crystal & symmetry & method & remark & ΔH$_{f}$ [eV atom⁻¹] \\
\hline
Cs2Sn2Br3Cl2I & Amm2 & HSE06 hybrid DFT & - & -1.36 \\
Hf$_{2}$NTi & No. 65 & DFT (PBEsol) & - & -0.89 \\
B$_{2}$O$_{4}$Zn & No. 15 & HSE06 hybrid DFT & doubtful: it includes the strain energy of another functional's geometry & -2.25 \\
ZrAuAl & F-43m & r2SCAN meta-GGA & - & -0.67 \\